DFT results

* model SiOCH: methylated a-SiO₂, 2.8 Si-CH₃ nm⁻², 1.4 OH nm⁻², reaction O-H* + RuCp2 → O-Ru(C5H5)* + CpH (RuCp2 = bis(cyclopentadienyl)ruthenium) at a full inhibitor layer of acetic acid (bound by AcOH + OH* → C2H3O2* + H2O; 0.7 per nm²), supercell area of 1.45 nm²: rev-vdW-DF2//r²SCAN+rVV10 (remark: not checked against measurements; one patch of a glass that a learned potential made; the slab may have a lower form) transition-state energy (relative to the separated reactants) 1.96 eV, activation barrier (from the adsorbed state) 2.46 eV, shift of the transition-state energy by the inhibitor (inhibited less uninhibited surface, each at its best site) 0.59 eV, reaction energy (from the separated reactants to the adsorbed products) 1.12 eV, reaction energy (from the separated reactants to the separated products) 2.58 eV
* amorphous Si₃N₄ film surface with NH₂ and NH site densities of 4.3 and 4.3 nm⁻², respectively, reaction [CH3O3S]* + MoCl5 → Cl* + [CH3O3S]MoCl4 at a full inhibitor layer of methanesulfonic acid (bound by MeSO3H + NH2* → CH3SO3* + NH3; 3.4 per nm²), less one molecule per cell,, supercell area of 1.16 nm²: rev-vdW-DF2//r²SCAN+rVV10 (remark: not checked against measurements; from a constrained structure, not a true saddle; its edge-sharing tetrahedra may be unusually reactive; one patch of a glass that a learned potential made; the slab has a lower form) transition-state energy (relative to the separated reactants) 1.96 eV, activation barrier (from the adsorbed state) 2.88 eV